| Formula | Symmetry | Case | Method | Remark | Result |
|---|---|---|---|---|---|
| orthorhombic InKSe | Cmcm | - | r²SCAN | - | calculated E<sub>g</sub> (direct) 0.254 eV |
| orthorhombic Al<sub>3</sub>RhCo<sub>2</sub> | Cmmm | in the Ru<sub>2</sub>RhAl<sub>3</sub> lattice | LDA | - | mean density of states in a window of roughly ±0.2 eV centred on E<sub>F</sub> 0.554 states/eV per atom |
| tetragonal Cr<sub>3</sub>VMo<sub>2</sub>Nb<sub>2</sub>C<sub>4</sub> | I4mm | - | SevenNet-0 (machine-learned potential) | - | polycrystalline shear wave velocity 3.013 km/s; elastic-constant Debye temperature T<sub>D</sub> 451.8 K |
| orthorhombic Zn<sub>3</sub>BeSe<sub>3</sub>Te | Pmm2 | - | GGA-PBEsol | - | calculated E<sub>g</sub> (direct) 1.329 eV |
| tetragonal Al<sub>2</sub>Ga<sub>4</sub>P<sub>3</sub>As<sub>3</sub> | P-4m2 | - | r²SCAN | - | mean atomic volume 21.5 Å³/atom |
| tetragonal CoRuSc<sub>2</sub> | P4/mmm | - | GGA-PBEsol | - | mean atomic volume 15.2 Å³/atom |
| monoclinic V<sub>2</sub>CAsP | P2/m | - | PBEsol+DMFT | - | largest long-lived d-shell local moment in the paramagnetic state 0.127 μB; largest unscreened (instantaneous) d-shell local moment 1.776 μB; mass enhancement m*/m 1.143 |
| orthorhombic TiHfPb<sub>2</sub>O<sub>6</sub> | Imm2 | under 4 GPa pressure | SevenNet-l3i5+D3(BJ) (machine-learned potential) | - | mean atomic volume 13.8 Å³/atom |
| trigonal K<sub>2</sub>CsF<sub>3</sub> | P-3m1 | - | N12 | - | bulk elastic modulus 28 GPa |
| tetragonal SnCd<sub>4</sub>S<sub>5</sub> | I4/mmm | - | rev-vdW-DF2 | doubtful: it includes the strain energy of another functional's geometry | heat of formation -0.64 eV atom⁻¹ |
| tetragonal Au<sub>6</sub>ZrSc | P4/mmm | - | HSE12 | - | calculated band-gap energy 0.00 eV |
| rhombohedral Al<sub>3</sub>In<sub>2</sub>As<sub>3</sub>P<sub>2</sub> | R3m | - | optB88-vdW | - | calculated band-gap energy 1.45 eV |
| Ir2Te | P63/mmc | - | AM05 | - | mean density of states in a window of roughly ±0.2 eV centred on E<sub>F</sub> 1.008 states/eV per atom |
| tetragonal InAu<sub>2</sub>Y<sub>3</sub> | P4/mmm | ε<sub>biax</sub> = -2% in the (100) plane | MS-B86bl | - | mean atomic volume 23.9 Å³/atom |
| rhombohedral In<sub>2</sub>Sc<sub>2</sub>S | R-3m | -1.5% [11-20] uniaxial strain | r2SCAN+SOC | - | mean density of states in a window of roughly ±0.2 eV centred on E<sub>F</sub> 0.611 states/eV per atom; total energy per atom referenced to zero strain 1.318 meV/atom; σ (uniaxial, tension positive) -1.227 GPa |
| trigonal Fr<sub>3</sub>HF<sub>2</sub> | P-3m1 | - | r²SCAN | - | mean atomic volume 30.7 Å³/atom |
| trigonal Au<sub>2</sub>ScYGe<sub>2</sub> | P3m1 | - | MACE-MPA-0 (machine-learned potential) | - | mean atomic volume 20.1 Å³/atom |
| tetragonal Lu<sub>3</sub>CuSb<sub>2</sub>Te<sub>2</sub> | P-4m2 | - | r²SCAN | - | electron band mass 1.06 m_0 |
| B2CSe | I-42d | - | GGA-PBEsol | - | elastic-constant Debye temperature T<sub>D</sub> 946.8 K |
| corundum-type In2O3 | R-3c | -0.75% biaxial strain in the (11-20) plane | LDA | - | total energy per atom referenced to zero strain 1.102 meV/atom; average in-plane stress (tensile positive) -1.893 GPa |
| orthorhombic SnAg<sub>2</sub>BaO<sub>4</sub> | I222 | - | r²SCAN | without LO-TO splitting | maximum zone-center phonon frequency (no LO-TO splitting) 610 cm^-1 |
| Pb2CdSe2Te | P3m1 | - | GGA-PBEsol | - | heat of formation -0.44 eV atom⁻¹ |
| rhombohedral Ti<sub>4</sub>SiN<sub>3</sub> | R-3m | - | r²SCAN | - | mean atomic volume 11.0 Å³/atom |
| rhombohedral Ga<sub>2</sub>Ag<sub>6</sub>Ca<sub>3</sub>Sr | R3m | - | N12 | - | heat of formation -0.25 eV atom⁻¹ |